orthorhombic Ca2ScGaS5 in Cmc2_1, orthorhombic
functional: r2SCAN
ion-clamped dielectric constant: 5.76
ε_ionic: 10.2
index of refraction (n): 2.40
n_max − n_min: 0.083
reflectance in the transparent region below the gap: 0.170
αe: 27.8 Å³ per formula unit

orthorhombic Ba4InIrO8 in Cmmm, orthorhombic
functional: r2SCAN and HSE06
ion-clamped dielectric constant: 4.42
ε_ionic: 15.9
index of refraction (n): 2.10
n_max − n_min: 0.020
reflectance in the transparent region below the gap: 0.126
αe: 29.2 Å³ per formula unit